Within r2SCAN + spin-orbit coupling, Sr₄Ta₂O₉ (space group P3̄c1) is found to have a spin splitting ΔE_VB of 0.00 meV, a VB spin-splitting coefficient α of 0.00 eV Å, a spin splitting Δ_CB of 0.00 meV and a spin-splitting parameter α of the conduction band of 0.00 eV Å. Within r2SCAN + spin-orbit coupling, C₁₁H₁₂N₂OS (space group P1̄) is found to have a spin splitting ΔE_VB of 0.00 meV, a VB spin-splitting coefficient α of 0.00 eV Å, a spin splitting Δ_CB of 0.00 meV and a spin-splitting parameter α of the conduction band of 0.00 eV Å. Within r2SCAN + spin-orbit coupling, KSO₃Cl (space group Pnma) is found to have a spin splitting ΔE_VB of 0.00 meV, a VB spin-splitting coefficient α of 0.00 eV Å, a spin splitting Δ_CB of 0.00 meV and a spin-splitting parameter α of the conduction band of 0.00 eV Å. ZnBeTe₂ (space group P3m1) was studied in r2SCAN + spin-orbit coupling, where its spin splitting ΔE_VB equals 0.00 meV and its spin splitting Δ_CB equals 5 meV. RbSrCdCl5 (space group C2/c) was studied in r2SCAN + spin-orbit coupling, where its spin splitting ΔE_VB equals 0.00 meV, its VB spin-splitting coefficient α equals 0.00 eV Å, its spin splitting Δ_CB equals 0.00 meV and its spin-splitting parameter α of the conduction band equals 0.00 eV Å. Within r2SCAN + spin-orbit coupling, YSF (space group C2/m) is found to have a spin splitting ΔE_VB of 0.00 meV, a VB spin-splitting coefficient α of 0.00 eV Å, a spin splitting Δ_CB of 0.00 meV and a spin-splitting parameter α of the conduction band of 0.00 eV Å. KAlBr₄ (space group Pnna) was studied in r2SCAN + spin-orbit coupling, where its spin splitting ΔE_VB equals 0.00 meV, its VB spin-splitting coefficient α equals 0.00 eV Å, its spin splitting Δ_CB equals 0.00 meV and its spin-splitting parameter α of the conduction band equals 0.00 eV Å. Within r2SCAN + spin-orbit coupling, Ba₄O₃F₂ (space group C2/m) is found to have a spin splitting ΔE_VB of 0.00 meV, a VB spin-splitting coefficient α of 0.00 eV Å, a spin splitting Δ_CB of 0.00 meV and a spin-splitting parameter α of the conduction band of 0.00 eV Å. CsPtHCl₆ (space group P1) was studied in r2SCAN + spin-orbit coupling, where its spin splitting ΔE_VB equals 32 meV and its spin splitting Δ_CB equals 0.00 meV. K4OI2 (space group I4/mmm) was studied in r2SCAN + spin-orbit coupling, where its spin splitting ΔE_VB equals 0.00 meV, its VB spin-splitting coefficient α equals 0.00 eV Å, its spin splitting Δ_CB equals 0.00 meV and its spin-splitting parameter α of the conduction band equals 0.00 eV Å. Within r2SCAN + spin-orbit coupling, Cs₂GeI₂Br₂ (space group I4/mmm) is found to have a spin splitting ΔE_VB of 0.00 meV, a VB spin-splitting coefficient α of 0.00 eV Å, a spin splitting Δ_CB of 0.00 meV and a spin-splitting parameter α of the conduction band of 0.00 eV Å. Ba3Zr2TiO9 (space group P-3m1) was studied in r2SCAN + spin-orbit coupling, where its spin splitting ΔE_VB equals 0.00 meV, its VB spin-splitting coefficient α equals 0.00 eV Å, its spin splitting Δ_CB equals 0.00 meV and its spin-splitting parameter α of the conduction band equals 0.00 eV Å. Within r2SCAN + spin-orbit coupling, Pd2GeO6 (space group Pnnm) is found to have a spin splitting ΔE_VB of 0.00 meV, a VB spin-splitting coefficient α of 0.00 eV Å, a spin splitting Δ_CB of 0.00 meV and a spin-splitting parameter α of the conduction band of 0.00 eV Å. Within r2SCAN + spin-orbit coupling, C26H34I2N6Ni (space group P-1) is found to have a spin splitting ΔE_VB of 0.00 meV, a VB spin-splitting coefficient α of 0.00 eV Å, a spin splitting Δ_CB of 0.00 meV and a spin-splitting parameter α of the conduction band of 0.00 eV Å. COSCl₂ (space group P2₁/c) was studied in r2SCAN + spin-orbit coupling, where its spin splitting ΔE_VB equals 0.00 meV, its VB spin-splitting coefficient α equals 0.00 eV Å, its spin splitting Δ_CB equals 0.00 meV and its spin-splitting parameter α of the conduction band equals 0.00 eV Å. Within r2SCAN + spin-orbit coupling, RbPSeS₂ (space group Immm) is found to have a spin splitting ΔE_VB of 0.00 meV, a VB spin-splitting coefficient α of 0.00 eV Å, a spin splitting Δ_CB of 0.00 meV and a spin-splitting parameter α of the conduction band of 0.00 eV Å. Within r2SCAN + spin-orbit coupling, InGeBr3 (space group Cmcm) is found to have a spin splitting ΔE_VB of 0.00 meV, a VB spin-splitting coefficient α of 0.00 eV Å, a spin splitting Δ_CB of 0.00 meV and a spin-splitting parameter α of the conduction band of 0.00 eV Å. Within r2SCAN + spin-orbit coupling, Ag₂PtCl₂F₄ (space group C2/m) is found to have a spin splitting ΔE_VB of 0.00 meV, a VB spin-splitting coefficient α of 0.00 eV Å, a spin splitting Δ_CB of 0.00 meV and a spin-splitting parameter α of the conduction band of 0.00 eV Å. Within r2SCAN + spin-orbit coupling, C₈H₁₈N₂NiS₂ (space group Pc) is found to have a spin splitting ΔE_VB of 2 meV and a spin splitting Δ_CB of 5 meV. BiMoO₄F (space group C2/m) was studied in r2SCAN + spin-orbit coupling, where its spin splitting ΔE_VB equals 0.00 meV, its VB spin-splitting coefficient α equals 0.00 eV Å, its spin splitting Δ_CB equals 0.00 meV and its spin-splitting parameter α of the conduction band equals 0.00 eV Å. Within r2SCAN + spin-orbit coupling, ThB₂O₅ (space group C2/c) is found to have a spin splitting ΔE_VB of 0.00 meV, a VB spin-splitting coefficient α of 0.00 eV Å, a spin splitting Δ_CB of 0.00 meV and a spin-splitting parameter α of the conduction band of 0.00 eV Å. CsPbInBr₆ (space group P312) was studied in r2SCAN + spin-orbit coupling, where its spin splitting ΔE_VB equals 90 meV and its spin splitting Δ_CB equals 0.00 meV. Within r2SCAN + spin-orbit coupling, CuGaCl₄ (space group Pna2₁) is found to have a spin splitting ΔE_VB of 0.00 meV and a spin splitting Δ_CB of 0.00 meV. Within r2SCAN + spin-orbit coupling, Rb₂Tl₃NpO₆ (space group C2/m) is found to have a spin splitting ΔE_VB of 0.00 meV, a VB spin-splitting coefficient α of 0.00 eV Å, a spin splitting Δ_CB of 0.00 meV and a spin-splitting parameter α of the conduction band of 0.00 eV Å. BaZnOTe (space group Cmcm) was studied in r2SCAN + spin-orbit coupling, where its spin splitting ΔE_VB equals 0.00 meV, its VB spin-splitting coefficient α equals 0.00 eV Å, its spin splitting Δ_CB equals 0.00 meV and its spin-splitting parameter α of the conduction band equals 0.00 eV Å. Within r2SCAN + spin-orbit coupling, Fr2LiAl3F12 (space group R-3m) is found to have a spin splitting ΔE_VB of 0.00 meV, a VB spin-splitting coefficient α of 0.00 eV Å, a spin splitting Δ_CB of 0.00 meV and a spin-splitting parameter α of the conduction band of 0.00 eV Å. Within r2SCAN + spin-orbit coupling, ordered Hf₀.₅Zr₀.₅O₂ (space group Cmmm) is found to have a spin splitting ΔE_VB of 0.00 meV, a VB spin-splitting coefficient α of 0.00 eV Å, a spin splitting Δ_CB of 0.00 meV and a spin-splitting parameter α of the conduction band of 0.00 eV Å. Within r2SCAN + spin-orbit coupling, C₉H₂₀Cl₄N₄O₂Si (space group P2₁) is found to have a spin splitting ΔE_VB of 0.00 meV and a spin splitting Δ_CB of 0.00 meV. Within r2SCAN + spin-orbit coupling, Ac₂P₃N₇ (space group C2/c) is found to have a spin splitting ΔE_VB of 0.00 meV, a VB spin-splitting coefficient α of 0.00 eV Å, a spin splitting Δ_CB of 0.00 meV and a spin-splitting parameter α of the conduction band of 0.00 eV Å. Within r2SCAN + spin-orbit coupling, La(CN2)F (space group Cmcm) is found to have a spin splitting ΔE_VB of 0.00 meV, a VB spin-splitting coefficient α of 0.00 eV Å, a spin splitting Δ_CB of 0.00 meV and a spin-splitting parameter α of the conduction band of 0.00 eV Å. Within r2SCAN + spin-orbit coupling, TlNbTeO6 (space group Ima2) is found to have a spin splitting ΔE_VB of 0.00 meV, a spin splitting Δ_CB of 0.00 meV and a spin-splitting parameter α of the conduction band of 0.05 eV Å. Sr₂CaWO₆ (space group P2₁/c) was studied in r2SCAN + spin-orbit coupling, where its spin splitting ΔE_VB equals 0.00 meV, its VB spin-splitting coefficient α equals 0.00 eV Å, its spin splitting Δ_CB equals 0.00 meV and its spin-splitting parameter α of the conduction band equals 0.00 eV Å.